DFT results

Calculations on MnNbAs2 (P-3m1) (+2% biaxial strain in the (0001) plane, other dimensions held) with PW91 yield a density of states within about 0.2 eV of the Fermi level of 0.726 states/eV per atom, a mean Fermi velocity of 2.977 10⁵ m/s, a spin polarisation near the Fermi level of -28.07 % and a largest spin moment on one atom of 2.460 μB.
Calculations on ordered HfGe0.5Sn0.5 (P3m1, No. 156) (on the lattice of Pb2GeSn) with PBE yield a density of states within about 0.2 eV of the Fermi level of 1.584 states/eV per atom and a mean Fermi velocity of 2.309 10⁵ m/s.
Calculations on a sheet of HfNbS4 with WC yield a density of states within about 0.2 eV of the Fermi level of 0.361 states/eV per atom.
Calculations on Zr3Ta3Sn4 (Amm2) with vdW-DF-cx yield a density of states within about 0.2 eV of the Fermi level of 0.414 states/eV per atom.
With r2SCAN+rVV10, we obtain for RuGa (Pnma, No. 62) a density of states within about 0.2 eV of the Fermi level of 0.956 states/eV per atom.
Calculations on La2FeAlO6 (P4/mmm, No. 123) with BLYP yield a density of states within about 0.2 eV of the Fermi level of 0.258 states/eV per atom and a spin polarisation near the Fermi level of -58.18 %.
Calculations on ordered CoNiSi0.5Ge1.5 (Pm, No. 6) with PBEsol yield a density of states within about 0.2 eV of the Fermi level of 0.419 states/eV per atom.
With PBE, we obtain for V2F (Fmmm, No. 69) (on the lattice of Ta2F) a density of states within about 0.2 eV of the Fermi level of 1.279 states/eV per atom and a mean Fermi velocity of 2.136 10⁵ m/s.
With PBEsol, we obtain for HfTi2N2O (I4mm, No. 107) (-4.5% biaxial strain in the (001) plane) a density of states within about 0.2 eV of the Fermi level of 0.343 states/eV per atom.
With r2SCAN, we obtain for PbRuO3 (Pm-3m, No. 221) a density of states within about 0.2 eV of the Fermi level of 0.274 states/eV per atom, a spin polarisation near the Fermi level of -52.84 % and a largest spin moment on one atom of 1.179 μB.
Calculations on CaF2-type CoSi2 (-2.25% biaxial strain in the (110) plane) with PBEsol yield a density of states within about 0.2 eV of the Fermi level of 0.333 states/eV per atom, a mean Fermi velocity of 7.498 10⁵ m/s, an energy relative to the unstrained cell of 14.72 meV/atom and a mean in-plane stress, positive in tension of -8.674 GPa.
With r2SCAN, we obtain for a 2D form of ReSSe (on the lattice of WSSe) a density of states within about 0.2 eV of the Fermi level of 1.329 states/eV per atom.
Calculations on Au3Ag3Sn2 (Amm2, No. 38) (-3.6% biaxial strain in the (001) plane) with PBEsol yield a density of states within about 0.2 eV of the Fermi level of 0.307 states/eV per atom.
With rVV10, we obtain for Bi-IV (Cmce) a density of states within about 0.2 eV of the Fermi level of 0.557 states/eV per atom.
With LDA (VWN), we obtain for KAgBr3 (R3c) a density of states within about 0.2 eV of the Fermi level of 0.331 states/eV per atom.
Calculations on PdIn (Pm-3m) (at 6 GPa) with PBEsol yield a density of states within about 0.2 eV of the Fermi level of 0.322 states/eV per atom, a mean Fermi velocity of 10.60 10⁵ m/s and a melting point of 1649 K. Experiment gives PdIn (CsCl type, Pm-3m) at ambient pressure a melting point of 1285 °C, or 1558 K.
With LDA, we obtain for Zr2CSi (Pmmn, No. 59) (at 1.5 GPa) a density of states within about 0.2 eV of the Fermi level of 0.268 states/eV per atom.
Calculations on A15 V3Ir (Pm-3n, No. 223) with PBEsol yield a density of states within about 0.2 eV of the Fermi level of 0.667 states/eV per atom.
With PBEsol, we obtain for In2SbBi (P21/m, No. 11) a density of states within about 0.2 eV of the Fermi level of 0.274 states/eV per atom.
Calculations on HfTiO2 (R-3m) (at 10 GPa) with PBEsol yield a density of states within about 0.2 eV of the Fermi level of 0.583 states/eV per atom and a mean Fermi velocity of 4.294 10⁵ m/s.
Calculations on CaZnGeSb2 (P-6m2) with LDA yield a density of states within about 0.2 eV of the Fermi level of 0.307 states/eV per atom.
With PBE, we obtain for Cs2AuBr4 (I4/mmm) a density of states within about 0.2 eV of the Fermi level of 0.345 states/eV per atom.
Calculations on YAlGe (I41md, No. 109) (on the lattice of LaAlGe) with MS2 yield a density of states within about 0.2 eV of the Fermi level of 0.226 states/eV per atom.
Calculations on Pd with revPBE+SOC yield a density of states within about 0.2 eV of the Fermi level of 2.044 states/eV per atom and a mean Fermi velocity of 2.896 10⁵ m/s.
With PBEsol, we obtain for Pd3Ni3GeSi2 (P-6, No. 174) (+2.4% biaxial strain in the (0001) plane, other dimensions held) a density of states within about 0.2 eV of the Fermi level of 0.257 states/eV per atom, an energy relative to the unstrained cell of 18.00 meV/atom and a mean in-plane stress, positive in tension of 9.078 GPa.
With r2SCAN, we obtain for Sr2HfNbO6 (P4/mmm, No. 123) a density of states within about 0.2 eV of the Fermi level of 0.219 states/eV per atom.
Calculations on TaTiS2Se2 (C2/m, No. 12) (+0.75% biaxial strain in the (100) plane) with LDA yield a density of states within about 0.2 eV of the Fermi level of 0.435 states/eV per atom.
Calculations on CoNi2Si6 (P-3m1, No. 164) with RPBE yield a density of states within about 0.2 eV of the Fermi level of 0.176 states/eV per atom.
Calculations on In2MnFeO6 (R3) (on the lattice of Bi2MnFeO6) with revPBE yield a density of states within about 0.2 eV of the Fermi level of 0.532 states/eV per atom, a spin polarisation near the Fermi level of -20.45 % and a largest spin moment on one atom of 3.780 μB.
With BLYP, we obtain for ordered Hf0.25Ti0.75Si0.5Ge0.5 (Pmm2, No. 25) a density of states within about 0.2 eV of the Fermi level of 0.511 states/eV per atom.
Calculations on FePt (Pm-3m) with revTPSS (remark: not the ground state) yield a density of states within about 0.2 eV of the Fermi level of 1.208 states/eV per atom, a mean Fermi velocity of 3.467 10⁵ m/s, a spin polarisation near the Fermi level of -77.69 % and a largest spin moment on one atom of 3.015 μB. When FePt (CuAuI type, P4/mmm) is measured, the ordered moment is 2.8 μB (for Fe, 300 K, atomically ordered).
With revTPSS, we obtain for HfMoCSi (R3m, No. 160) a density of states within about 0.2 eV of the Fermi level of 0.438 states/eV per atom and a mean Fermi velocity of 3.683 10⁵ m/s.